First-principles data

compound & space group & system & functional & remark & result \\
\hline
the reaction Hf(NH)Cl3* → Hf(HCl)NCl2* on Hf/N-terminated HfN(100) & - & - & r2SCAN+rVV10//rev-vdW-DF2 & this method puts whole depositions too far uphill & ΔE$_{rxn}$ (species adsorbed separately) 3.34 eV \\
breakdown of Rh(CH$_2$CHCH$_2$)(CO)$_2$ already adsorbed on rhodium (211) into Rh(CH$_2$CHCH$_2$)(CO)* and CO* & - & - & harmonic transition-state theory on rev-vdW-DF2 & this method missed its lab check on barriers & log10 of the forward rate coefficient in s⁻¹ at 200 °C 12.0; log10 of the forward rate coefficient in s⁻¹ at 300 °C 12.2; log10 of the forward rate coefficient in s⁻¹ at 400 °C 12.4; base-10 logarithm of the per-site reverse rate constant in s⁻¹ at 300 °C and unit coverages 8.5; log10 of the probability of reaction per surface impingement from the gas at 300 °C 0.0 \\
transition state for the gas-phase silylation reaction HfCl$_4$ + SiHCl$_3$ → Hf(SiCl$_3$)Cl$_3$ + HCl & - & singlet path & ωB97X-D3(BJ) & - & r_Hf–Cl (breaking bond) 2.64 Å; Mayer bond order of the scissile hafnium–chlorine bond 0.48; r_H–Si (breaking bond) 1.98 Å; Mayer bond order of the scissile hydrogen–silicon bond 0.24; Hf-Si distance (forming bond) 2.81 Å; Mayer bond order of the developing hafnium–silicon bond 0.48 \\
monoclinic gallia & - & C–C defect pair ($\mathrm{C_{O}}$–$\mathrm{C_{O}}$), charge -1, at a 3-fold site of O, Ci but nearly C2h symmetry, local vibrational mode: the only one, mainly a stretch of C-C & DFT (r2SCAN) & its lab check passed, but had no case like this & Δω$_{harm}$ (¹²C→¹³C at both defect C atoms) -43.9 cm-1 \\
interstitial O in amorphous In-Zn oxide (In:Zn = 5:1) & - & at a site where it rests at charge 0 as a peroxide ion, with O bonded to In at 2.24 Å, In at 2.26 Å, In at 2.48 Å, and O bonded to Zn at 1.99 Å, In at 2.16 Å, In at 2.47 Å & hybrid DFT (HSE06) & a learned potential made the glass; not checked against measurements, and a related check on crystals missed; a single hole may be bound too weakly; one site in one model; a lower form of another sort isn't counted & effective correlation energy U_eff -1.12 eV \\
gas-phase reaction HfI4 + Si(OOH)(OSiH3)3 → Hf(OOSi(OSiH3)3)I3 + HI & - & second reactant: a molecular model of a hydroperoxide; surface modeled: silica & PW6B95-D3(BJ)//ωB97X-D3(BJ) & not checked against measurements; another of the model's groups binds in the highest saddle, which may lie too low & singlet TS enthalpy relative to isolated reactants (T = 298 K) -33.1 kJ/mol \\
an adlayer of NO on Al/Rh-terminated RhAl(110) & - & 1.01 nm² cell & rev-vdW-DF2 & not checked against measurements; at best metastable in rev-vdW-DF2; lies above a mixture of thinner and denser layers in rev-vdW-DF2 & mean energy of adsorption per adsorbed species at 12.9 nm⁻² (more negative = stronger binding, zero = unbound) -1.33 eV \\
CuAl2 & I4/mcm & free-standing 1.98 nm thick (110) film, 19 atomic layers, both faces Al-terminated and cut 0.77 Å above the next Cu layer, 300 K, current along [001], by projection on atomic spheres & DFT (r2SCAN) & - & ballistic conductance projected onto layer 1 from the top (Al), normalised to the total 2.2 %; ballistic conductance projected onto layer 2 from the top (Cu), normalised to the total 11.7 %; ballistic conductance projected onto layer 3 from the top (Al), normalised to the total 2.4 %; ballistic conductance projected onto layer 4 from the top (Al), normalised to the total 4.5 %; ballistic conductance projected onto layer 5 from the top (Al), normalised to the total 2.7 %; ballistic conductance projected onto layer 6 from the top (Cu), normalised to the total 11.6 % \\
amorphous SiO$_2$ with 4.1 OH/nm² & - & reaction O-H* + HfCp2Cl2 → O-Hf(C5H5)Cl2* + CpH (HfCp2Cl2 = dichlorobis(cyclopentadienyl)hafnium), 1.45 nm² cell, gas at 10 Pa & transition-state theory on rev-vdW-DF2//r2SCAN+rVV10 & this method missed its lab check on sticking probabilities; a higher saddle may lie on the way; includes a surface proton's move; one patch of a glass that a learned potential made; the adsorbed and transition states count from slightly different forms of the surface; the slab has a lower form; with estimated vibrations & log10 of net reaction events per site per second at 150 °C, disregarding competing reactions -5.1; log10 of net reaction events per site per second at 250 °C, disregarding competing reactions -4.7; log10 of net reaction events per site per second at 350 °C, disregarding competing reactions -4.5; log10 of net reaction events per site per second at 450 °C, disregarding competing reactions -4.3 \\
*SiH$_2$Cl$_2$ → *SiH$_2$Cl + *Cl on Mo$_5$Si$_3$(110) (Si-terminated) & - & - & rev-vdW-DF2 & it probably has a faster way to split & chlorine-silicon distance in the activated complex (bond being broken) 2.88 Å; magnitude of the imaginary frequency at the transition state in the rigid-slab approximation 154 cm-1; transition-state net Bader charge of the adsorbate -0.79 e; ZPE(TS) − ZPE(reactant state) -0.03 eV \\
am-Ir$_{45}$Ta$_{55}$ & - & without spin, neighbours within 0.45 Å of the summed covalent radii & DFT (r2SCAN) & a learned potential made the glass & mean Ir-Ir bond length 2.85 Å; average Ir-Ta distance 2.83 Å; mean Ta-Ta bond length 3.15 Å \\
bare Mo(110) & - & C atom (in CO; bonded to O, and to 3 Mo of the surface) of the adsorbed product of the step Ru(dmbd)(CO)3 → Ru(dmbd)(CO)2* + CO* (dmbd = 2,3-dimethylbutadiene), coverage 0.89 per nm² & PBEsol ΔSCF on r2SCAN+rVV10 geometries & its lab check passed, but had no case like this; the product may have lower forms & C 1s binding energy (referenced to the Fermi level, calibrated to one measured line) 284.72 eV \\
gas-phase dissociative ionization e⁻ + GaMe2(SMe) → GaMe(SMe)⁺ + CH3 + 2 e⁻ & - & - & r2SCAN-D4//ωB97X-D3(BJ) & not checked against measurements & 0 K thermochemical threshold energy 9.40 eV \\
bare ruthenium(0001) & - & reaction Hf(OtBu)4 → C16H35HfO4* + H* (by C-H scission; Hf(OtBu)4 = tetrakis(tert-butoxo)hafnium) at a full inhibitor layer of butanal (bound by butanal → C4H7O* + ½ H2; 3.8 per nm²), less one molecule per cell,, 1.57 nm² cell, gas at 10 Pa & transition-state theory on rev-vdW-DF2//r2SCAN+rVV10 & not checked against measurements; assumes that the H is carried off; with estimated vibrations & log10 of net reaction events per site per second at 150 °C, disregarding competing reactions -4.4; log10 of net reaction events per site per second at 250 °C, disregarding competing reactions -4.7; log10 of net reaction events per site per second at 350 °C, disregarding competing reactions -4.8 \\
gaseous OsBr3 & - & name: osmium tribromide & binary-encounter-Bethe (BEB) theory on Hartree-Fock orbitals with an ωB97M-V threshold & not checked against measurements; Hartree-Fock's electronic state may differ from DFT's & total electron-impact ionization cross section Q$_{ion}$(10 eV) 0.0785 Å²; total electron-impact ionization cross section Q$_{ion}$(12 eV) 0.465 Å²; total electron-impact ionization cross section Q$_{ion}$(15 eV) 2.74 Å²; total electron-impact ionization cross section Q$_{ion}$(20 eV) 6.84 Å²; total electron-impact ionization cross section Q$_{ion}$(30 eV) 11.8 Å²; total electron-impact ionization cross section Q$_{ion}$(50 eV) 15.4 Å² \\
β-trisilicon tetranitride & P6$_3$/m & H–Ti defect pair ($\mathrm{H_{i}}$–$\mathrm{Ti_{Si}}$), charge 0, spin 1/2, about Cs symmetry, nucleus: Si with 4 N at 1.67 to 1.78 Å, 2.81 Å from the atom with the most spin & hybrid DFT (HSE06) & the isotropic part lacks core polarization & ²⁹Si isotropic hyperfine coupling constant -36.9 MHz; anisotropic HF interaction constant b for ²⁹Si (defined by A∥ = a + 2b) -1.13 MHz \\
Al(CH3CH(CH2)CH3)3* + TiI4* → Al(CH3CH(CH2)CH3)3I* + TiI3* on the Al-terminated γ-TiAl(110) surface & - & - & optB88-vdW//rev-vdW-DF2 & the same calculation in rev-vdW-DF2 missed its lab check; an adsorbed state has a lower form, perhaps behind a barrier; the program warned about an electronic state; close to its periodic image, so may depend on the cell's size; a lower minimum lies just before the saddle; only an estimate, as no saddle converged; the top lies below the separated reactants or products & E$_a$ relative to separately adsorbed reactants -0.79 eV \\
*CH$_2$NH → *CHNH + *H on RuAl(100) (Al-terminated) & - & - & optB88-vdW//rev-vdW-DF2 & not checked against measurements & ΔE$_{rxn}$ (species adsorbed separately) 0.22 eV \\
fluorosilicate glass (SiOF) with 7% F (modelled as Si36F8O68) & - & one Cl2 molecule, at one cell's lowest site, centred 2.72 Å from the nearest atom of the undisturbed glass, closest contact Cl to O 2.97 Å, at rest & r2SCAN+rVV10 & the glass is a bond-switching model & harmonic vibrational frequency of the guest's highest mode with the glass atoms frozen 540 cm-1; 2nd highest harmonic frequency of the guest (host atoms fixed) 130 cm-1; 3rd highest harmonic vibrational wavenumber of the guest in the rigid glass 80 cm-1; 4th highest harmonic eigenfrequency of the guest with the glass immobilised 60 cm-1; 5th highest harmonic eigenfrequency of the guest with the glass immobilised 60 cm-1; 6th highest harmonic eigenfrequency of the guest with the glass immobilised 50 cm-1 \\
HCOOH + F → HCOO + HF reaction with all species adsorbed on Ir(111) & - & - & RPBE//rev-vdW-DF2 & not checked against measurements & ΔE$_{rxn}$ (species adsorbed separately) -0.58 eV \\
Ru_Ta substitutional defect in amorphous Ta$_{50}$N$_{32}$O$_{18}$ & - & mean over sites & DFT (r2SCAN) & not checked against measurements; a learned potential made the glass; the electronic state varies in some hops; some hops differ from the host atom's; sites were chosen for an easy hop of the host's atom & activation energy of the vacancy hop relative to that of Ta itself (difference in barriers minus vacancy binding) 0.63 eV \\
amorphous Ta2O5 with 4.7 OH per nm² & - & reaction O-H* + Ru(EtCp)2 → O-Ru(EtCp)* + EtCpH (Ru(EtCp)2 = bis(ethylcyclopentadienyl)ruthenium) at a full inhibitor layer of aniline (bound by aniline + OH* → C6H6N* + H2O; 3.9 per nm²), less one molecule per cell,, 1.27 nm² cell & r2SCAN+rVV10 & not checked against measurements; one patch of a glass that a learned potential made; the slab has a lower form & ΔE, separated reactants → adsorbed products 0.26 eV; ΔE, separated reactants → separated products 2.13 eV \\
Σ53 (6-41)[11-2] symmetric tilt grain boundary in diamond-cubic Si & - & - & DFT (r2SCAN) & may depend on the cell's size & r$_{min}$(Si–Si) 2.30 Å \\
AlN(0001), with three F for every four top Al atoms & - & surface F atom (bonded to Al; level with the adsorbate-free surface's top heavy atom; one of 3 alike) beside intact adsorbed HfCl4, coverage 1.00 per nm² & PBEsol ΔSCF on r2SCAN+rVV10 geometries & its lab check passed, but had no case like this; the slab has an unscreened polarization field; the slab's own field lowers the top's lines by roughly 0.55 eV against the substrate's; a bond of the surface opens & F 1s XPS binding energy referred to the vacuum level of the surface before adsorption and calibrated to a single measured peak 690.16 eV \\
vanadium disilicide & P6$_2$22 & (10$\bar{1}$0) facet, outer planes as cut: Si2/V/Si2/Si at depths of 0.0/0.6/1.3/1.9 Å & rev-vdW-DF2 & not checked against measurements & surface energy per unit area (at mid-range chemical potentials) 2.42 J/m^2; surface energy per unit area (Si-poor limit) 2.50 J/m^2; surface energy per unit area (Si-rich limit) 2.33 J/m^2 \\
slab model of the tetragonal Hf$_{0.5}$Zr$_{0.5}$O$_2$ (110) surface (P42/nmc, free-standing, 6 cation layers) & - & indexed on a 3.6 × 3.6 × 5.2 Å cell, Hf and Zr in alternate planes, with 2 H2O taken up on each face per 26 Å² cell & PBEsol on r2SCAN+rVV10 geometries & not checked against measurements & energy of the parent bulk crystal relative to the bulk monoclinic (P21/c) phase 106.6 meV per cation \\
the reaction HCHO* → HCO* + H* on Si-terminated NiSi2(111) & - & - & harmonic transition-state theory on optB88-vdW//rev-vdW-DF2 & the same calculation in rev-vdW-DF2 missed its lab check on barriers & log10 of the forward rate coefficient in s⁻¹ at 200 °C -1.3; log10 of the forward rate coefficient in s⁻¹ at 300 °C 1.2; log10 of the forward rate coefficient in s⁻¹ at 400 °C 2.9; base-10 logarithm of the per-site reverse rate constant in s⁻¹ at 300 °C and unit coverages 5.5; log10 of the probability of reaction per surface impingement from the gas at 300 °C -3.3 \\
aqueous cleavage of the B-N bond of B(NH2)(OH)-NHB(NH2)2 (a cluster model of boron nitride) by acid hydrolysis with H3O⁺ & - & 3 further explicit waters, etchant at 1 mol/L, associative path & PBE0-D3(BJ)/SMD//B3LYP-D4 & this method missed its lab check; the change with temperature is unreliable; probably overstates the barrier, as another protonated group would leave first & log10 k (Eyring, per bond, k in s⁻¹, 80 °C, 1 M etchant) 7.0; log10 k (Eyring, per bond, k in s⁻¹, 160 °C, 1 M etchant) 7.7 \\
first intermediate in the aqueous cleavage of the Si-N bond of SiF3-NHSiH3 (a cluster model of silicon nitride) by H3PO4 with H3O⁺ & - & 3 further explicit waters, etchant at 1 mol/L, its parts already together, associative path; at this point: adduct & B3LYP-D4/C-PCM & - & distance between the central Si and the leaving N 1.702 Å; new-bond length d(Si–O) 1.832 Å; angle θ between the newly formed bond and the bond to the leaving group (LG) 89 deg \\
homogeneous gas reaction RuOF$_4$ + BH$_3$ → RuH(BH$_2$O)F$_4$ (addition route) & - & - & ωB97X-D3(BJ) (ωB97X-V for some structures) & spin-contaminated; a species has a lower, rearranged form & reaction entropy change ΔS at 298 K and a pressure of 1 bar -71.1 J/(mol K); ΔZPVE from reactants to products -3.7 kJ/mol \\
dipalladium silicide & P$\bar{6}$2m & Pd self-interstitial ($\mathrm{Pd_{i}}$), in an open site, not as a dumbbell, lowest such form found & DFT (r2SCAN) & the crystal distorts easily, so it may depend on the cell & point-defect relaxation volume from a 108-site supercell calculation 18.0 Å3; net atomic charge of interstitial Pd from Bader analysis -0.41 e \\
Ru(CH3C(O)CC(CH3)O) adsorbed on Ru/Si-terminated CsCl-type RuSi(110) & - & - & r2SCAN+rVV10//rev-vdW-DF2 & the same calculation in rev-vdW-DF2 missed its lab check & E$_f$ (vs. Ru(s), CH$_4$(g), H$_2$O(g), H$_2$(g)) 6.58 eV \\